First-principles data

Task: estimate the r2SCANh result for BiSn8Be8As12P3 in No. 5 (anion: P).
Answer: reaction energy for hydrolysis to PH3 -2.60 eV per H₂O